* bare W(110), full inhibitor layer of CF3COOH (bound by CF3COOH → C2OF3* + O* + ½ H2), 1.48 nm² cell, 3.4 molecules per nm²: r2SCAN+rVV10 (remark: the first product reacted further) mean length of the O-W bonds to the surface 2.10 Å, mean length of the C-W bonds to the surface 2.27 Å, mean Bader charge of a molecule's largest adsorbed fragment -1.36 e, change in the cell's dipole moment from the uninhibited surface (positive if its positive end points outward) -0.84 e Å